Calculated properties

formula	space group	system	method	remark	result
SnPbSi4Ge6	Pm	-	DFT-PBE	-	formation energy from the elements 0.11 eV per atom
WTi3O8	#65	neutral V_O (site 2 of 3), 24-atom host supercell	DFT-PBEsol	-	average outward movement of the atoms coordinating the defect site 0.340 Å; max. displacement of host atoms 0.343 Å
Li2PtOsO6	#148	neutral V_Pt, 40-atom supercell, referenced to the pure elements	MS2	doubtful: it includes the strain energy of another functional's geometry	E_form 1.30 eV
HfZrGe2S2	P4mm	-	PET-MAD-S 1.6 (machine-learned potential)	-	elastic constant C44 71.09 GPa; VRH Poisson's ratio 0.249